Computed values

CdHfCl6 (R-3m), on the lattice of CdPtCl6 by rev-vdW-DF2 → mean nearest-neighbour distance 2.454 Å, avg. NN distance at the Hf site (6 neighbors) 2.422 Å
AlSb (aluminum antimonide) (F4̄3m), -1% uniaxial strain parallel to [111] by PBE → lattice parameter a 6.220 Å, density ρ 4.106 g/cm3, mean nearest-neighbour distance 2.685 Å, shortest Sb–neighbor distance in the first coordination shell 2.685 Å, longest Sb bond length in the first coordination shell 2.696 Å, average Poisson strain 0.209 %; vs observed: unstrained AlSb (zincblende, F-43m): a = 6.13 Å (293 K), density = 4.29 g/cm³ (300 K)
CoV₂P₄O₁₄ (P1̄) by r2SCAN → calculated lowest unoccupied minus highest occupied band energy on the Brillouin-zone sampling grid (can exceed the band gap, 0 if smaller than 0.1 eV) 0.78 eV
TaReS₂Te₂ (P6̄m2) by rev-vdW-DF2 → mean atomic volume 21.5 Å^3/atom